## gas-phase formation of Rh(SiHCl₂)Cl₂ and HCl from RhCl₃ and SiH₂Cl₂ by silylation
ωB97X-D3(BJ) results
length of the reacting H–Si bond in the second reactant: 1.47 Å
Mayer bond order of the second reactant's reacting hydrogen–silicon bond: 0.94